Simulation summary

Crystal & System & Method & Remark & Lower limit of log10 of the uptake rate on bare Si over that on Si3N4 (400 °C) & Lower limit of log10 of the uptake rate on bare Si over that on Si3N4 (500 °C) & Lower limit of log10 of the uptake rate on bare Si over that on Si3N4 (600 °C) & Upper limit of log10 of the uptake rate on bare Si over that on Si3N4 (400 °C) & Upper limit of log10 of the uptake rate on bare Si over that on Si3N4 (500 °C) & Upper limit of log10 of the uptake rate on bare Si over that on Si3N4 (600 °C) \\
\hline
bare Si(100), with buckled dimers (p(2×2)) versus amorphous Si3N4 with 4.3 NH2 and 4.3 NH per nm² & initial uptake of GeH4 with no inhibitor, precursor pressure at the surface 10 Pa & transition-state theory on r2SCAN+rVV10 (no better than guessing on published processes) & this method missed its lab check on sticking probabilities; first steps on ideal surfaces, not a film's selectivity; one patch of a glass that a learned potential made; the limits are for a further step that takes 1 s or no time; the slab has a lower form; this approach missed its lab check on selectivity; uptake on bare Si may be too low & 6.8 & 5.9 & 4.9 & 13.7 & 12.0 & 10.5 \\